Computed values

DFT-PBEsol predicts that perovskite-phase CaTiO3 with Ba occupying 1 of the Ca sites and Zr occupying 1 of the Ti sites in 8 formula units (one quasi-random cell, stress-free, space group P1, pseudocubic axes a ≤ b ≤ c) (remark: not checked against measurements; the perovskite cell's tilts and polarity may come from its cation order) has a max. cell-angle deviation from 90° of 0.2 deg.